Calculated properties

crystal  space group  system  method  remark  result
h-boron nitride  P6₃/mmc  N-H pair (N_B–Hᵢ), at the measured lattice, charge 0, spin 1/2, about Cs symmetry, nucleus: N with 1 H at 1.00 Å and 2 B at 1.42 Å, 2.41 Å from the atom with the most spin  PBEsol on HSE06 geometries  the sign means little, as η is near 1  ¹⁴N quadrupole coupling constant e²qQ/h 1.56 MHz
Al(CH₃)F* → AlF* + CH₃* on Pt(111)  -  -  harmonic transition-state theory on optB88-vdW//rev-vdW-DF2  the same calculation in rev-vdW-DF2 missed its lab check on barriers; a bond is so stretched that an adsorbate may be little more than its pieces  log10 of the rate constant of the forward reaction in s⁻¹ at 200 °C 12.5; log10 of the rate constant of the forward reaction in s⁻¹ at 300 °C 12.5; log10 of the rate constant of the forward reaction in s⁻¹ at 400 °C 12.5
fluorinated monoclinic HfO₂(1̄11) at a coverage of 18.3 F nm⁻²  -  one impact of a neutral 75 eV Ar atom, incident along the normal, aimed at a point 0.1 Å from the middle of the widest gap between the top atoms, on a line that passes 1.73 Å from F 1.0 Å above the top and 1.85 Å from F 0.3 Å above the top, slab at 0 K, at the moment of the greatest force on the projectile  RPBE on r2SCAN geometries  not checked against measurements; one trajectory, not a mean  PE vs. resting slab + distant projectile 55.40 eV
α-quartz SiO₂(101̄0) (7.6 vicinal silanols nm⁻²)  -  band of the Si-O stretch of OH bonded to Si (the lower in wavenumber of 2 such; 3 modes per cell) at the reacting site before the step O-H* + HfCl4 → O-HfCl3* + HCl, 1.3 nm² cell  rev-vdW-DF2  not checked against measurements  absolute IR intensity A per cell (E-field perpendicular to the surface) 23 km/mol
Si(110), with one H on each top Si atom  -  etch step (*Si)(*SiH)2Si(OH) + H2O(g) + NH3(g) → (*SiH)2Si(OH)2 + *SiH + NH3(g) (H2O breaking the Si-Si back bond, with NH3 as the proton's relay), 1.25 nm² cell  r2SCAN+rVV10  its k-points omit Γ, so the gap may be too wide; the saddle covers only a later part of the step  computed electronic gap of the thin slab model at the TS geometry, counting surface states 2.04 eV
Ge4Se3S  P-1  Ag on Ge's site, an ordered alloy, on the 2i site with 1 S + 2 Se neighbours at a mean 2.53 Å, with the pure elements as reservoirs  rev-vdW-DF2 with HSE06 band edges  not checked against measurements  defect formation energy with EF halfway between the VBM and CBM 0.61 eV; preferred defect charge q with the electron chemical potential at mid-gap -1 e
near-interfacial O_i defect in the SiO₂-on-4H-SiC(11̄00) structure  -  4.7 Å into the amorphous SiO2 from interface 2, bonded to 1 O + 1 Si at charge 0, bonded to 2 Si at charge -2  hybrid DFT (HSE06)  one site in one model  net spin moment, q = -1 1 μB; distance from the O atom to its nearest bonded neighbor, Si, in the -1 charge state 1.661 Å; atomic charge of O in the intrinsic atomic orbital basis, charge state -1 -0.58 e; largest Hirshfeld-projected spin on any one atom, an O atom, charge state -1 0.79 μB
4H-SiC  P63mc  Ti on Si's site next to interstitial H, on the quasi-cubic site of Si, net spin 1 μB at charge 0 and 0 μB at charge -1, in a metastable form at charge 0  DD-r2SCAN  one charge is never the lowest (negative U)  generalised configuration coordinate offset ΔQ between the 0 and -1 charge states 1.12 amu^½ Å; maximum atomic displacement between charge states 0 and -1 0.12 Å
AlN(0001) with 3/4 ML of F (1 ML = one per top-layer Al atom)  -  surface F atom (bonded to Al, and to Hf of the adsorbate; 0.2 Å below the adsorbate-free surface's top heavy atom; one of 2 alike) beside intact adsorbed Hf(NMe2)4, coverage 1.00 per nm²  PBEsol ΔSCF on r2SCAN+rVV10 geometries  its lab check passed, but had no case like this; the slab has an unscreened polarization field; partly dissociated, with a bond stretched by over 18%; the slab's own field lowers the top's lines by roughly 0.55 eV against the substrate's; a bond of the surface opens  BE(F 1s) relative to E_vac of the surface prior to adsorption (single-line experimental calibration) 692.18 eV
bare RuAl(110)  -  C atom (bonded to H and 2 C, and to Ru of the surface; one of 4 alike) of intact adsorbed MgCp2, coverage 1.00 per nm²  r2SCAN ΔSCF on r2SCAN+rVV10 geometries  not checked against measurements; partly dissociated, with a bond stretched by over 18%; at best metastable, as a reacted form is lower  core-level C 1s binding-energy shift (relative to C bonded to H, 2 C and Mg in gaseous MgCp2, after adding the adsorbate-free surface's work function) -1.30 eV; initial-state part of the C 1s shift (relative to C bonded to H, 2 C and Mg in gaseous MgCp2, after adding the adsorbate-free surface's work function) 1.27 eV; final-state (screening) part of the C 1s shift (relative to C bonded to H, 2 C and Mg in gaseous MgCp2, after adding the adsorbate-free surface's work function) -2.57 eV
the second intermediate in the aqueous cleavage of the Si-Sn bond of SiH2(OH)-SnH3 (a cluster model of SiGeSn) by HF2⁻  -  3 further explicit waters, etchant at 1 mol/L, associative path; at this point: with the bond broken and a new group on the center  ωB97M-V/SMD//B3LYP-D4  -  partial charge on the central Si from IAO population analysis 1.43 e; partial charge on the leaving tin from intrinsic atomic orbital analysis -0.13 e; Wiberg index of the Si–F bond just formed 0.59
reaction Ru(hfac)2(CO)2(g) + Al(CH3)3(g) → Ru(s) + Al(hfac)(CH3)2(g) + Hhfac(g) + 1/2 C2H4(g) + 2 CO(g)  -  Hhfac: hexafluoroacetylacetone (enol), hfac: hexafluoroacetylacetonate  r2SCAN+rVV10//rev-vdW-DF2  this method missed its lab check, putting depositions too far uphill  ΔEel for the reaction 0.77 eV; ΔrG at 200 °C, pi = 1 bar for every gas -1.26 eV; ΔrG at 300 °C, pi = 1 bar for every gas -1.65 eV; ΔrG at 400 °C, pi = 1 bar for every gas -2.04 eV
gaseous Mo(OH)4  -  -  PW6B95-D3(BJ)//ωB97X-D3(BJ)  the singlet is spin-contaminated, so the true gap may be twice this  singlet–triplet energy difference (singlet minus triplet) 25.5 kJ mol⁻¹
silicon-doped GaAlAs₂ (P-4m2) with [Si_Al] = 1.4×10²¹ cm⁻³ (12.5% of that sublattice)  -  ordered alloy, periodic array of neutral dopants, at the undoped r2SCAN lattice, no spin-orbit coupling  TASK on r2SCAN geometries  the same calculation in HSE06 missed its lab check  computed band gap change of the undoped host at the same electron concentration in a jellium background -0.034 eV
Si vacancy on the Si/W-terminated (103) surface of C11b WSi₂  -  ideal cut  DFT (r2SCAN)  not checked against measurements; this ideal face wouldn't be stable in equilibrium; may not be converged with the cell's size  effective formation energy for the stoichiometric composition of the bulk at 300 °C, relative to that bulk 1.34 eV
interstitial F at the coincidence interface of IrAl(110) with Ta-terminated WC-type TaN(0001)  -  one solute atom per 1.14 nm², matched at 9:16 surface cells, rotated by 5.9°, TaN strained by -0.4% and -4.2%  DFT (PBEsol)  not checked against measurements; an idealized interface, with no sites tried inside the TaN  E_seg,min (bulk interstitial reference in IrAl, negative = bound) -2.66 eV
Y₂Si₂O₇ in non-crystalline form  -  reaction Si-O + NH3 → Si-NH2 + H-O of one molecule with one Si-O bond, at one 1.64 Å bond picked as typical, with the attacked Si bonded to 4 O, and the leaving O to 1 Si and 2 Y at angles of 121° and 128° to the bond  PBE0-D3(BJ) on r2SCAN+rVV10 geometries  barely checked against measurements; a learned potential made the glass; other bonds change too; probably about 0.2 eV too low, to judge by coupled cluster on molecules; the search is unsure in glasses with a metal; the highest of 4 saddles; the H passes by way of another atom; a higher saddle may lie on the way  ETS (vs. free gas + empty glass) 2.44 eV
HfO₂ on (001)-oriented Si  -  Si atom (bonded to 1 O at 1.60 Å, 1 F at 1.67 Å and 2 Si at 2.33 to 2.36 Å; bonded to the added F; 0.5 Å into the Si from the interface) at an O vacancy with added F (charge +1; 0.5 Å into the amorphous HfO2 from the interface) in a stack  r2SCAN ΔSCF on HSE06 geometries  atoms' shifts narrowly missed their lab check; one small model of the interface; the frozen core made Si's shifts 12% too large in test molecules  Si 2p core-level shift relative to the same atom in the defect-free structure 0.27 eV
rock salt AlN with Mg on 12.5% of the cation sites and Ge on 12.5% of the cation sites  -  stress-free, one quasi-random Al36Mg6Ge6N48 cell  DFT (PBEsol)  the same calculation in r2SCAN+rVV10 missed its lab check  energy relative to the wurtzite-type (B4) structure 233.6 meV per formula unit
product complex of the gas-phase ligand exchange Sn(N(CH3)2)4 + BH3 → SnH(N(CH3)2)3 + BH2N(CH3)2  -  singlet  r2SCAN-D4//ωB97X-D3(BJ)  not checked against measurements  H − H(separated reactants) at 298 K -245.3 kJ mol⁻¹
orthorhombic silicon carbodiimide nitride (Si₂CN₄)  Aea2  Be substitutional on C (Be_C), with chemical potentials relative to the elements of -2.6 eV for Be and 0 eV for C  r2SCAN with HSE06 band edges  the host itself is unstable; the chemical potentials are unsure; not converged with the cell's size; not checked against measurements  defect formation energy ΔHD,q (q = +1, EF = EV) 4.60 eV; defect formation energy ΔHD,q (q = 0, EF = EV) 5.39 eV; defect formation energy ΔHD,q (q = -1, EF = EV) 7.55 eV; defect formation energy ΔHD,q (q = -2, EF = EV) 10.68 eV; defect formation energy with EF halfway between the VBM and CBM 4.66 eV
HfSiO₄ in non-crystalline form  -  reaction Si-O + HBr → Si-Br + H-O of one molecule with one Si-O bond, at one 1.61 Å bond picked for a low transition state, with the attacked Si bonded to 4 O, and the leaving O to 1 Si and 1 Hf at an angle of 109° to the bond  PBE0-D3(BJ) on r2SCAN+rVV10 geometries  a learned potential made the glass; the attacked bond doesn't fully break  computed Γ-point band gap of the product supercell 6.44 eV
cleavage of the Si–O bond by HF in water for the SiF₃-OSi(OH)₃ cluster model of SiO₂  -  4 further explicit waters, etchant at 1 mol/L, associative path  B3LYP-D4/C-PCM  this method missed its lab check  Gibbs energy change at 25 °C on going from the structure at the foot of the ωB97M-V barrier to the one at its top 26.6 kJ mol⁻¹
baddeleyite (zirconia)  -  Ga-Ta pair (Ga_Zr–Ta_Zr), charge -1, spin 1/2, about C1 symmetry, nucleus: Zr with 7 O at 2.06 to 2.33 Å, 3.27 Å from the atom with the most spin  hybrid DFT (HSE06)  not checked against measurements  CQ(⁹¹Zr) 20.8 MHz; electric field gradient asymmetry parameter 0.80
CHOH adsorbed on Rh(111) precovered with 2.5 Me-amd per nm²  -  1.57 nm² cell, Me-amd: N,N'-dimethylacetamidinate  rev-vdW-DF2  this method missed its lab check on clean surfaces; the clean surface's cell may differ in width  E_ads − E_ads(clean surface), positive if weaker -0.09 eV
β-gallium oxide  C2/m  C-Ge pair (C_O–Ge_Ga), in its lowest form at each charge  DD-r2SCAN  not checked against measurements  relaxation volume of the defect with charge +1, electron chemical potential at the VBM 4.0 Å^3; trace of the relaxation volume tensor for q = +1, EF at the CBM 11.2 Å^3; ∂E^f/∂ε_biax, (001) plane, tensile ε > 0, q = +1, EF = VBM -234 meV/%; strain coefficient of the formation energy for uniaxial stress along [100], tension positive, charge state q = +1, EF = VBM -104 meV/%
intermediate in the aqueous cleavage of the Si-O bond of Si(CH=CH2)(CH3)2-OSiH3 (a cluster model of a silylated oxide or low-k film) by OH⁻  -  3 further explicit waters, etchant at 1 mol/L, associative path; at this point: adduct  ωB97M-V/SMD//B3LYP-D4  -  Wiberg bond order between the central Si and the leaving O 0.38; partial charge on the central Si from IAO population analysis 1.50 e; partial charge on the leaving oxygen from intrinsic atomic orbital analysis -1.02 e
V_O close to the interface of SiO₂ with unstrained Si₀.₂₅Ge₀.₇₅(001)  -  4.0 Å into the amorphous SiO2 from interface 1, at a site bonded to 2 Si  hybrid DFT (HSE06)  one site in one model; one charge is only metastable; not converged with the cell's size; this method missed its lab check  mass-weighted structural difference between the equilibrium geometries in charge states +2 and +1 4.1 amu^½ Å
SrTiO₃/SrZrO₃ superlattice (perovskite structure, (110) orientation)  -  2 and 2 cation planes in turn, stress-free, space group Pc, pseudocubic axes a ≤ b  r2SCAN+rVV10  this method missed its lab check; the cell is polar, so this may be a frozen ferroelectric's response; omits the quantum motion that keeps real SrTiO3 non-polar  soft-mode frequency along the a axis 178 cm^-1; b-axis soft-mode frequency 178 cm^-1; soft-mode frequency along the c axis 147 cm^-1; fraction of the a-axis ionic permittivity due to the soft mode 0.16; fractional soft-mode contribution to ε_ion along b 0.16; c-axis soft-mode contribution normalized to the c-axis ionic dielectric constant 0.14
hexagonal gallium nitride  -  In-vacancy pair (In_Ga–Vac_Ga), net spin 2 μB at charge -1 and 1 μB at charge -2, in a metastable form at charge -2  HISS + one-dimensional multiphonon theory with HSE06 coupling  from an extrapolated curve; other routes probably dominate; such values missed their lab check badly, and real capture can be far faster  direct MPE electron capture cross section at 300 K (initial charge -1) 7.8e-23 cm²; σp (direct multiphonon, 300 K, q = -2) 1.5e-21 cm²
amorphous indium gallium zinc oxide with an atomic ratio of In:Ga:Zn = 3:2:1  -  O atom (neighbours Ga at 1.89 Å (which has 4 O), Ga at 1.90 Å (3 O), In at 2.14 Å (5 O), In at 2.45 Å (6 O); 2.51 Å from the defect) at an O vacancy holding one H (charge +1; as H on metal; the missing O was bonded to 2 In and 2 Ga; nearest metals Ga at 1.8 Å, Ga at 2.1 Å, In at 2.5 Å, In at 2.6 Å and In at 3.6 Å)  LAK ΔSCF on r2SCAN geometries  not checked against measurements; a learned potential made the glass; without the cell's charged background, about 0.2 eV higher per unit of positive charge  ΔEB(O 1s) with respect to the pristine-film O average 0.88 eV
unpassivated clean InN(101̄0) surface  -  reaction AlCH3(g) → AlCH3* (adsorption of a growth species), 1.61 nm² cell  rev-vdW-DF2//r2SCAN+rVV10  not checked against measurements  adsorbate binding energy Eb (negative if bound) -3.99 eV